Computed values

formula, system, theory, remark, result
OCHNCHO* dissociation to CHNCHO* + O* at the (111) surface of copper, -, optB88-vdW//rev-vdW-DF2, the same calculation in rev-vdW-DF2 missed its lab check, activation energy from the adsorbed reactant 2.31 eV
the reaction CN* → C* + N* on Rh(111) precovered with 6.0 N per nm², 1.01 nm² cell, r²SCAN+rVV10//rev-vdW-DF2, the same calculation in rev-vdW-DF2 missed its lab check on clean surfaces' barriers; the layer has a lower arrangement that the search missed; the slab's lower magnetic state isn't used, "activation energy from the adsorbed reactant 2.36 eV; ΔΔE_TS (covered − clean, each vs. gas phase) 1.46 eV"
Si2H6(ads) → SiH3SiH2(ads) + H(ads) on Mo(110) at a (CH3)3CN precoverage of 2.9 nm⁻², 1.75 nm² surface supercell, rev-vdW-DF2, this method missed its lab check on clean surfaces' barriers; it may split as it lands; the saddle is mainly another motion than the bond's breaking, activation energy from the adsorbed reactant 0.27 eV
formation of Mo(NH)(OH)Cl2* and O* from MoO(NH)(OH)Cl2* on the Mo/N-terminated β-Mo2N(001) slab, -, RPBE//rev-vdW-DF2, -, activation energy from the adsorbed reactant 1.32 eV
reaction AlBrI2(a) → AlI2(a) + Br(a) on Al-terminated γ-TiAl(110), -, RPBE//rev-vdW-DF2, -, activation energy from the adsorbed reactant 0.07 eV; transition-state energy relative to the gas-phase reactant -1.23 eV
decomposition of adsorbed cyclo[C(CH3)(SiH3)CHCHCHCH] to adsorbed cyclo[C(CH3)(SiH2)CHCHCHCH] and adsorbed H on Si-terminated PtSi(011) (cell axes b < a < c), -, r²SCAN+rVV10//rev-vdW-DF2, "the same calculation in rev-vdW-DF2 missed its lab check; the barrier may be too low, as DFT didn't follow the whole path", activation energy from the adsorbed reactant 0.34 eV; transition-state energy relative to the gas-phase reactant -1.85 eV
the reaction SiH2N(CH3)2* → N(CH3)2* + SiH2* on Si-terminated TaSi2(10-12), -, optB88-vdW//rev-vdW-DF2, "the same calculation in rev-vdW-DF2 missed its lab check; the barrier may be too low, as DFT didn't follow the whole path", activation energy from the adsorbed reactant 0.61 eV
reaction RuH(PF3)3* → RuH(PF3)2* + PF3* on Ru/Si-terminated CsCl-type RuSi(110), -, RPBE//rev-vdW-DF2, -, activation energy from the adsorbed reactant 0.93 eV
*Si(CH3)2(OC(CH3)(CHC(CH3)(O))) → *acac + *Si(CH3)2 step on ruthenium (0001), acac: acetylacetonate, rev-vdW-DF2, this method missed its lab check, activation energy from the adsorbed reactant 0.43 eV
SiCl3* → SiCl2* + Cl* on the Mo/Si-terminated (110) surface of tetragonal MoSi2, -, optB88-vdW//rev-vdW-DF2, the same calculation in rev-vdW-DF2 missed its lab check, activation energy from the adsorbed reactant 0.01 eV
C6* (chain) → CCCC* + C2* on Si-terminated NiSi2(111), chain-C6: a chain of bare carbon atoms, optB88-vdW//rev-vdW-DF2, the same calculation in rev-vdW-DF2 missed its lab check; the surface itself rearranges, activation energy from the adsorbed reactant 1.92 eV
CH3O* dissociation to CH3* + O* at the (111) surface of platinum, -, RPBE//rev-vdW-DF2, -, activation energy from the adsorbed reactant 1.43 eV